t-Hf₀.₅Zr₀.₅O₂ (110) slab in vacuum (P42/nmc, 6 cation layers), indexed on a 3.6 × 3.6 × 5.2 Å cell, Hf and Zr in alternate planes, 2×1 cell, bare, held to its symmetry | r2SCAN+rVV10 (remark: not checked against measurements; keeps its phase only while its symmetry is held) | tensile surface stress along the 10.12 Å in-plane lattice vector (compression negative): 4.17 N/m | surface stress perpendicular to the 10.12 Å cell edge (tensile positive): 6.29 N/m | absolute value of the shear surface stress τ_xy with x parallel to the 10.12 Å lattice vector: 0.02 N/m